| crystal | system | functional | remark | mean energy of the second-lowest minority-spin tungsten d level in the conduction band above the valence band maximum [eV] | lower edge of the second-lowest minority-spin W d band in the conduction band relative to the VBM [eV] | upper edge of the second-lowest minority-spin W d level in the conduction band relative to the VBM [eV] | filling of the second-lowest minority-channel W d resonance in the conduction band [%] | W character of the second-lowest minority-spin W-d level in the CB [%] |
|---|---|---|---|---|---|---|---|---|
| rutile GeO2 (P42/mnm) with W on 6.25% of the Ge sites (2.2×10²¹ cm⁻³) | periodic array of neutral dopants, at the undoped r2SCAN lattice, site symmetry mmm, no spin-orbit coupling | HSE06 on r2SCAN geometries | not checked against measurements; another form is close in energy, and other methods may prefer it | 6.00 | 5.87 | 6.20 | 0.0 | 71 |